Q: What does r²SCAN give for ScNbCo4 [F-43m] ((110) biaxial strain, ε = -1%) (remark: without LO-TO splitting)?
A: The highest-frequency Γ mode without LO–TO splitting is 351 1/cm.

Task: estimate the N12 result for SnSi6C2Ge5 [R3m].
Answer: heat of formation 0.3 eV per atom

Q: What does PET-MAD-S 1.6 (machine-learned potential) give for SrMg2AsP [P-3m1] (SL with (m, n) = (2, 2))?
A: The C44 is 44.31 GPa, the ν_H is 0.176, the polycrystalline P-wave velocity is 5.633 km/s, the transverse wave speed c_T in a polycrystalline solid is 3.532 km/s and the Debye temperature (elastic) is 400.7 K.

Q: What does GGA-PBEsol give for CsRbIn2O2 [Cm]?
A: The transverse wave speed c_T in a polycrystalline solid is 1.635 km/s and the Debye temperature (elastic) is 183.3 K.

Task: estimate the PET-OMat-S (machine-learned potential) result for TiTaW2 [F-43m].
Answer: polycrystalline P-wave velocity 4.173 km/s, transverse wave speed c_T in a polycrystalline solid 1.575 km/s and Debye temperature (elastic) 208.5 K

Q: What does PET-OMat-S (machine-learned potential) give for HfAuGa [F-43m]?
A: The heat of formation is -0.5 eV per atom.

Q: What does LMBJ give for HgCdZn6Se8 [P-42m]?
A: The CBM effective mass is 0.18 m₀.

Q: What does HSE give for SnGe13 [I-4m2]?
A: The calculated band gap is 0.4 eV.

Q: What does GGA-PBEsol give for MnAl2 [P4/mmm]?
A: The volume is 16 A^3/atom.

Q: What does GGA-PBEsol give for BaCuSn [P4/nmm]?
A: The heat of formation is -0.4 eV per atom.

Q: What does r²SCAN give for Al2Ga2TiO8 [C2/m]?
A: The volume is 11 A^3/atom.

Q: What does PET-MAD-S 1.6 (machine-learned potential) give for Pb2ClF5 [I4mm]?
A: The volume is 25 A^3/atom.